DFT results

A neutral N vacancy (site 1 of 3) in B3N2P (C222) (72-atom cell) was studied in DFT (r2SCAN), where its net spin moment of the cell equals 1 μB and its largest spin moment on one atom equals 0.075 μB.